Calculated properties

crystal & symmetry & system & measured & functional & remark & result \\
\hline
reaction 4 [Al(N(CH3)2)3]2(g) + RuCl2(CO)3(g) → RuAl6(s) + 2 AlCl(g) + 12 HN(CH3)2(g) + 12 CH3NCH2(g) + 3 CO(g) & - & - & - & RPBE//rev-vdW-DF2 & this method missed its lab check, putting depositions too far uphill & electronic energy of reaction 18.40 eV; ΔG at 200 °C with each gas at 1 bar -2.44 eV; ΔG at 300 °C with each gas at 1 bar -6.43 eV; ΔG at 400 °C with each gas at 1 bar -10.38 eV \\
bare amorphous HfO2 & - & etch step *HfF3 + HF(g) → *HfF3-F + H (on 1 O) (HF splitting its H-F bond; once the site has reacted with 3 HF), 1.19 nm² cell & - & r²SCAN+rVV10 & not checked against measurements; a higher saddle may lie on the way; a lower path may exist; one patch of a glass that a learned potential made; other bonds change too; the product isn't quite the equation's & activation energy of the reverse reaction 0.77 eV \\
a-InGaZnO4 & - & O atom (bonded to 1 In and 2 Ga; 3.95 Å from the defect) at an O vacancy holding two H (charge 0; as two H on metals; the missing O was bonded to 1 In, 1 Ga and 1 Zn; nearest metals Ga at 1.9 Å, Zn at 2.3 Å, In at 2.5 Å, Ga at 2.8 Å and Ga at 3.1 Å) & - & LAK on r²SCAN geometries & such values missed their lab check; a learned potential made the glass; includes a lasting rearrangement of the glass & ¹⁷O NMR quadrupolar coupling parameter C_Q 3.99 MHz \\
molybdenum (Mo) & #229 & under a constant hydrostatic tension of 2 GPa, in tension along [111], other stresses relaxed, stress and strain counted from the hydrostatic state & - & RPBE & - & true tensile stress at 15% strain 22.5 GPa; true tensile stress at 17.5% strain 24.9 GPa; true tensile stress at 20% strain 26.8 GPa \\
polar orthorhombic Hf0.5Zr0.5O2 (space group 29) with cation-site Cr at 12.5% and compensating O vacancies on 3.12% of the O sublattice & - & stress-free, one quasi-random Hf14Zr14Cr4O62 cell, single domain, axis 1 the long one and 3 along the polarization as counted from fluorite & - & LDA & not checked against measurements & elastic modulus C11 347 GPa; elastic modulus C22 377 GPa; elastic modulus C33 351 GPa; elastic modulus C23 132 GPa; elastic modulus C13 118 GPa; elastic modulus C12 151 GPa \\
amorphous In-Ga-Zn oxide (In:Ga:Zn = 1:2:1) & - & O atom (bonded to 1 In, 1 Ga and 2 Zn; 3.37 Å from the defect) at interstitial H (charge -1; as H on metal; nearest metals Ga at 1.7 Å, In at 2.1 Å, In at 2.4 Å, Zn at 2.8 Å and In at 3.0 Å) & - & HSE06 on r²SCAN geometries & such values missed their lab check; a learned potential made the glass; usually not the lowest form at this charge; includes a lasting rearrangement of the glass & ¹⁷O NMR quadrupolar coupling parameter C_Q -4.32 MHz \\
a-Ga2O3 & - & Ga atom (bonded to 4 O; 2.66 Å from the defect) at an O vacancy (charge +2; the missing O was bonded to 3 Ga; nearest metals Ga at 1.9 Å, Ga at 2.0 Å, Ga at 2.1 Å, Ga at 2.7 Å and Ga at 2.9 Å) & - & r2SCAN & such values missed their lab check; a learned potential made the glass & nuclear quadrupole coupling constant C_Q of ⁷¹Ga -16.1 MHz; EFG tensor asymmetry 0.42 \\
CHCHCHCC adsorbate on Cu(111) & - & - & - & rev-vdW-DF2 & - & nearest-neighbour C_ads–Cu_surf distance 1.98 Å; length of the longest C-C bond within the adsorbed species 1.42 Å; longest C–H bond in the adsorbed species 1.12 Å \\
MoN & Pnma & Al migration by the vacancy mechanism, on Mo's site, paired with a vacancy of Mo, axes b < c < a, rich limits set by the pure elements or spontaneous vacancies, ignoring other compounds & - & r2SCAN & this method missed its lab check; the perfect host can distort, which makes this less sure; a structure wasn't relaxed in its final electronic state; diffusion in real samples may be far faster & activation energy of diffusion with equilibrium vacancies, Mo-rich 3.37 eV; activation energy of diffusion with equilibrium vacancies, N-rich 2.34 eV \\
a-GaF3 & - & reaction Ga(CH3)2* + F* + Al(CH3)3(g) → Ga(CH3)3* + AlF(CH3)2(g) at a top Ga atom (originally bonded to 5 F), 1.39 nm² cell & - & rev-vdW-DF2//r²SCAN+rVV10 & not checked against measurements; a state may be metastable; one site of one small amorphous model & reaction energy of ligand uptake -0.77 eV \\
otherwise clean Si(001)-2×1 in which the first atom's dimer partner is one Ga atom & - & reaction H* + H* → H2(g) (recombinative desorption) at neighbouring atoms of two dimers in one row (Si-H and Si-H), 2.36 nm² cell & - & r²SCAN+rVV10 & not checked against measurements; a bare dimer is flat rather than buckled in some state; includes a rearrangement after desorption & product desorption energy -0.06 eV \\
clean Si(001)-(2×1) surface & - & reaction NH3(g) → NH2* + H* (dissociative adsorption) at the two atoms of one dimer (bare Si and bare Si), 2.36 nm² cell & - & r²SCAN+rVV10 & this method missed its lab check on barriers & barrier height referenced to the adsorbed state 1.00 eV; ΔE_TS with reactants at infinite separation as reference -0.66 eV; activation energy of the reverse reaction 1.71 eV \\
amorphous SiO2 surface bearing 4.1 OH groups per nm² & - & reaction O-H* + Hf(NEtMe)4 → O-Hf(NEtMe)3* + HNEtMe (Hf(NEtMe)4 = tetrakis(ethylmethylamido)hafnium) at a full inhibitor layer of (dimethylamino)trimethylsilane (bound by SiMe3(NMe2) + H* → SiC3H9* + C2H7N; 2.8 per nm²), 1.45 nm² cell & - & r²SCAN+rVV10 & not checked against measurements; one patch of a glass that a learned potential made; the separated products may be too high; the slab has a lower form & reaction energy from the separated reactants to the separated products 0.24 eV \\
amorphous In-Ga-Zn oxide (In:Ga:Zn = 2:1:3) & - & O atom (bonded to 1 Ga and 3 Zn at 1.84 to 2.11 Å), defect-free, quenched sample 2 & - & r²SCAN with semicore states & such values missed their lab check; a learned potential made the glass & ¹⁷O NMR quadrupolar coupling parameter C_Q -2.61 MHz \\
hydroxylated wurtzite ZnO(0001), with 5.6 bridging OH per nm² & - & surface Zn atom (bonded to 3 O, and to O of the adsorbate; 1.4 Å below the adsorbate-free surface's top heavy atom; one of 3 alike) beside the adsorbed product of the step OH* + MeSO3H → O3SMe* + H2O, coverage 0.92 per nm² & - & PBEsol ΔSCF on r²SCAN+rVV10 geometries & its lab check passed, but had no case like this; the slab has an unscreened polarization field; the slab's own field lowers the top's lines by roughly 0.2 eV against the substrate's; the product may have lower forms & Zn 2p3/2 relative binding energy (substrate line set to zero) 0.60 eV \\
decomposition SiCl2F2* → SiCl2F* + F* over Si-terminated IrSi(011), indexed with b < a < c & - & - & - & harmonic transition-state theory on RPBE//rev-vdW-DF2 & further bonds break past the saddle; the reactant is unbound in this method, so this means little & log10 of the forward rate constant in s⁻¹ at 200 °C 1.0; log10 of the forward rate constant in s⁻¹ at 300 °C 2.9; log10 of the forward rate constant in s⁻¹ at 400 °C 4.3 \\
non-crystalline Si3N4 with 4.3 surface NH2 and 4.3 surface NH per square nanometer & - & reaction [C2H3O2]* + Ru(dmpd)2 → dmpd* + [C2H3O2]Ru(dmpd) (Ru(dmpd)2 = bis(2,4-dimethylpentadienyl)ruthenium) at a full inhibitor layer of acetic acid (bound by AcOH + NH2* → C2H3O2* + NH3; 4.3 per nm²), 1.16 nm² cell & - & rev-vdW-DF2//r²SCAN+rVV10 & not checked against measurements; from a constrained structure, not a true saddle; its edge-sharing tetrahedra may be unusually reactive; one patch of a glass that a learned potential made; the slab has a lower form & ΔE‡ relative to the separated reactants 4.93 eV; surface reaction barrier starting from the adsorbed state 5.59 eV \\
Ru in place of one Ni atom 1.6 Å below the Ni/Si-terminated NiSi(010) surface & - & axes b < a < c & - & RPBE on rescaled rev-vdW-DF2 geometries & the same calculation in rev-vdW-DF2 missed its lab check on pure metals & Ru-on-Ni substitutional formation energy E_form with chemical potentials from the elemental solids (Ni ferromagnetic) -0.02 eV; E_seg (vs. equivalent site 5.0 Å deep, negative when this site is preferred) -0.03 eV \\
reaction GeF(OH)3(g) + e⁻ → Ge(OH)3⁺(g) + F⁻(g) + e⁻ & - & - & - & ωB97M-V//ωB97X-D3(BJ) & not checked against measurements & thermochemical threshold E_th(0 K) 9.79 eV \\
gaseous TiClBr & - & name: bromochlorotitanium & - & binary-encounter-Bethe (BEB) theory on Hartree-Fock orbitals with an ωB97M-V threshold & not checked against measurements; Hartree-Fock's electronic state may differ from DFT's & total electron-impact ionization cross section at 10 eV 0.102 Å²; total electron-impact ionization cross section at 12 eV 0.401 Å²; total electron-impact ionization cross section at 15 eV 2.21 Å²; total electron-impact ionization cross section at 20 eV 5.03 Å²; total electron-impact ionization cross section at 30 eV 8.22 Å²; total electron-impact ionization cross section at 50 eV 10.4 Å² \\
O vacancy with added NH near the a-Al2O3/a-InGaZnO4 interface & - & 0.2 Å into the amorphous InGaZnO4 from interface 1 & - & HSE06 & one site in one model; a lower structure may be missing; not checked against measurements & NH binding energy E_b (vs. free radical, E_F at the a-InGaZnO4 CBM, positive = bound) 4.25 eV \\
O vacancy near the amorphous HfO2/amorphous In2O3 interface & - & 2.4 Å into the amorphous In2O3 from interface 1, total charge +2, reaction: H in the O vacancy + H on a nearby anion → the vacancy + H2 & - & r²SCAN + transition-state theory with a kT/h prefactor & one path at one site in one model; may include a change elsewhere in the stack; not checked against measurements & log10 k_r (s⁻¹, ZPE-corrected, T = 125 °C) 10.5; log10 k_r (s⁻¹, ZPE-corrected, T = 400 °C) 11.7 \\
Cu4 cluster on Co(0001) & - & lowest form found, unreacted with the surface & - & RPBE & the same calculation in r2SCAN+rVV10 missed its lab check & cluster binding energy per atom vs. separated adatoms on the surface (positive = bound) 0.22 eV; E_(N−1) + E_1 − E_N (adsorbed clusters and isolated adatom) 0.36 eV; energy per atom relative to the bulk metal 0.30 eV; cohesive energy per atom of the adsorbed cluster, including its bonding to the surface, vs. free atoms (positive = bound) 2.74 eV; E_frag (2 + 2 atoms, fragments adsorbed) 0.55 eV \\
vanadium(IV) carbide (VC) & #225 & - & a = 4.17 Å (B1) & r2SCAN & run without spin, though r2SCAN would give the crystal moments & a-axis lattice constant 4.147 Å \\